formula & case & method & result \\
\hline
intermediate minimum on the potential energy surface for the gas-phase ligand exchange TiF4 + Ga(CH3)3 → Ti(CH3)F3 + Ga(CH3)2F & on the singlet surface, new bonds made with the old ones still present & ωB97X-D3(BJ) & Ti-F internuclear distance for the bond broken in going from reactants to products 1.98 Å; Mayer bond index of the Ti-F bond that the reaction cleaves 0.47; Ga-C internuclear distance for the bond broken in going from reactants to products 2.24 Å; Mayer bond index of the Ga-C bond that the reaction cleaves 0.36; titanium–carbon distance for the bond that the reaction forms 2.23 Å; Mayer bond index of the Ti-C bond that the reaction creates 0.79 \\
pre-reaction complex of the gas-phase protolysis Ti(NH2)F3 + NH3 → Ti(NH2)2F2 + HF & spin singlet & ωB97X-D3(BJ) & Ti-F internuclear distance for the bond broken in going from reactants to products 1.79 Å; Mayer bond index of the Ti-F bond that the reaction cleaves 0.89; H-N internuclear distance for the bond broken in going from reactants to products 1.02 Å; Mayer bond index of the H-N bond that the reaction cleaves 0.98; titanium–nitrogen distance for the bond that the reaction forms 2.31 Å; Mayer bond index of the Ti-N bond that the reaction creates 0.35 \\